| compound | symmetry | system | functional | computed band gap [eV] |
|---|---|---|---|---|
| Zr3Nb3Ir2 | R32 | on the lattice of Ti3Nb3Ir2 | HSEsol+SOC | 0.00 |
| Nb5Sn | Cmmm | - | PBEsol+DMFT | 0.00 |